Computed values

Formula  Symmetry  Case  Functional  Remark  Result
IrSn4  Ccce  -2% uniaxial strain along [001]  PET-OMat-S (machine-learned potential)  -  strain energy 2.106 meV per atom; uniaxial stress (tension positive) -1.378 GPa
L12 Ni3Pt  -  under +1.2% shear between [110] and [001]  PBEsol  -  calculated band gap 0.00 eV
hexagonal AlCo5  P-62m  -  EAM (force field)  -  G_VRH 101.6 GPa; Hill Young's modulus EH 257.1 GPa; elastic constant C11 305.2 GPa; elastic constant C12 127.8 GPa; elastic constant C13 97.37 GPa; elastic constant C33 393.1 GPa
monoclinic CdSrBa2Te4  P2/m  -  PBEsol  -  E_form -1.32 eV per atom
TaCdI4  C2/m  -  rev-vdW-DF2  doubtful: the cells may be in different spin or electronic states, so their differences needn't come from the stated change  E_form -0.53 eV per atom
orthorhombic CO2 (carbon dioxide)  Pbcn  -  evGW@r²SCAN  -  calculated band gap 11.61 eV
tetragonal AuBaSeF  P4/nmm  -  revPBE0  -  calculated Eg (direct) 2.040 eV
trigonal Hf9Mg2CaP3  P-3m1  -  LDA  -  near-Fermi-level density of states (DOS, window half-width ≈ 0.4 eV) 0.701 states/eV per atom
Mo2WSi3C6  P3m1  -  LAK  -  E_form 0.15 eV per atom
orthorhombic Ni3Fe4Mn  Pmm2  -  PBEsol+DMFT  -  largest long-lived d-shell local moment in the paramagnetic state 2.085 μB; instantaneous d-shell moment (maximum over sites) 2.499 μB
orthorhombic ordered W0.25Mo0.75S1.5Se0.5  Imm2  under 1 GPa  HSE06  -  calculated band gap 1.16 eV
tetragonal GaZnPdPt  P4mm  -  PBEsol  -  E_form -0.58 eV per atom
tetragonal LaGeTaO6  P42nm  -  SevenNet-0 (machine-learned potential)  -  G_VRH 51.59 GPa; Hill Young's modulus EH 139.7 GPa; elastic constant C11 214.3 GPa; elastic constant C12 134.8 GPa; elastic constant C13 103.7 GPa; elastic constant C33 340.5 GPa
tetragonal Ni6GaSi  P4/mmm  -  vdW-DF-cx  -  near-Fermi-level density of states (DOS, window half-width ≈ 0.2 eV) 1.018 states/eV per atom; spin polarisation of the electronic states near the Fermi level -12.66 %; largest on-site spin moment 0.083 μB
cubic Al2Rh  Fm-3m  -  PBEsol  -  elastic constant C44 40.03 GPa; Poisson's ratio from the Hill-averaged bulk and shear moduli 0.369; polycrystalline longitudinal sound velocity 5.916 km/s; polycrystalline transverse sound velocity 2.696 km/s; Debye temperature (elastic) 356.0 K
tetragonal ordered CsSrP0.5As0.5  P4mm  -  PET-OMAD-S (machine-learned potential)  -  E_form -0.79 eV per atom